First-principles data

At the optB88-vdW level, Nb2C (Pnma) shows a D(E) averaged from about 0.4 eV below to about 0.4 eV above E_F of 0.506 states/eV per atom.

At the PBE level, indium gallium aluminum nitride (InGaAl₄N₆) (Pm) shows an electron band mass of 0.23 m0.